Simulation summary

Within rev-vdW-DF2, the band of the antisymmetric Si-C stretch of CH3 bonded to Si (mixed with the rock of CH3 bonded to Si; 2 modes per cell) at the reacting site after the step O-H* + SiMe3(NMe2) → O-SiMe3* + HNMe2 on hydroxylated m-ZrO2(-111) with 4.5 bridging OH/nm² (lateral cell size 1.3 nm²) (remark: such values missed their lab check in r2SCAN+rVV10; the product may have lower forms) is found to have a harmonic band position averaged over modes with intensities as weights of 666 cm^-1.
The recoil ejection of WCl from the surface of (110) surface of tungsten, initially bare, with 7.1 chlorine atoms added per square nanometer (WCl incl. shared ligands, outward surface-normal recoil of 12.68 eV (one trajectory), 10 W-W, 1 W-Cl, 2 Cl-W surface bonds, W 1.93 Å below the top atom, 0.85 nm² cell, 0 K) was studied in r2SCAN molecular dynamics, where its maximum attractive force on the departing WCl equals 5.44 eV/Å, its WCl height relative to its initial position at maximum force equals 0.960 Å, its polar angle of the WCl flight direction upon escape from the surface equals 40 degrees, its in-plane translational energy of WCl on leaving the surface equals 0.17 eV, its rotational and vibrational kinetic energy of WCl on leaving the surface equals 0.72 eV and its kinetic energy in the slab upon escape of the WCl species equals 1.50 eV.